Si-decorated Σ5 (310)[001] symmetric tilt grain boundary in bcc W, 1.26 solutes per nm² of boundary by r2SCAN (remark: this method missed its lab check) => solute segregation energy from its most stable site in bulk W to the most favourable segregation site (negative for exothermic segregation) -1.14 eV